compound, space group, functional, remark, result
ZnGeSe2, P3m1, r2SCAN+rVV10, -, mh* (harmonic average over directions) 0.572 m_e
PbHgS2, Pmc2_1, r2SCAN+rVV10, doubtful, mh* (harmonic average over directions) 0.701 m_e
K2HgTe, Fm-3m, rMS-RPBEl, -, mh* (harmonic average over directions) 0.716 m_e
Na2LaSbTe4, P2/m, r2SCAN+D3(BJ)-ATM, -, mh* (harmonic average over directions) 0.352 m_e
LiLuC, F-43m, TASK, -, mh* (harmonic average over directions) 1.011 m_e
SrSn2Se3, P-3m1, PBEsol, doubtful: the gap is so narrow that the bands may be inverted, mh* (harmonic average over directions) 0.179 m_e
Li2SOH2, Pmn21, r2SCAN+rVV10, -, mh* (harmonic average over directions) 0.904 m_e; mixing enthalpy with respect to Ama2 LiOH and Ama2 LiSH 26.08 meV atom⁻¹
BaPb3Te4, Cmmm, LDA, -, mh* (harmonic average over directions) 0.359 m_e
K3Na6AsP2, Immm, LDA, -, mh* (harmonic average over directions) 0.279 m_e
AgCd2InSe2S2, Fmm2, r2SCAN, -, mh* (harmonic average over directions) 0.348 m_e
ordered CrSe1.25S0.75, Cm, rVV10, -, mh* (harmonic average over directions) 2.038 m_e; isotropic shear modulus μ (Hill approximation) 21.04 GPa; E_Hill 55.07 GPa; maximum phonon frequency at Γ (simulation cell) 442.8 cm^-1; mixing enthalpy with respect to P63/mmc CrS2 and P63/mmc CrSe2 0.144 meV atom⁻¹; ν (Hill average) 0.309
CaSb2S4, R-3m, BEEF-vdW, -, mh* (harmonic average over directions) 1.010 m_e
BaSr5O6, P-62m, r2SCAN+D3(BJ), -, mh* (harmonic average over directions) 0.869 m_e; maximum phonon frequency at Γ (simulation cell) 480.3 cm^-1; mixing enthalpy with respect to P63/mmc BaO and P63/mmc SrO 12.92 meV atom⁻¹
Cd4Zn3S7, R3m, r2SCAN, -, mh* (harmonic average over directions) 0.485 m_e
NaIn2BiI6, R3, PBEsol, -, mh* (harmonic average over directions) 2.822 m_e; isotropic shear modulus μ (Hill approximation) 2.50 GPa; E_Hill 7.07 GPa; single-crystal elastic constant C11 19.47 GPa; single-crystal elastic constant C12 16.13 GPa
La2Al2Se3S, Pm, PBEsol, doubtful, mh* (harmonic average over directions) 0.724 m_e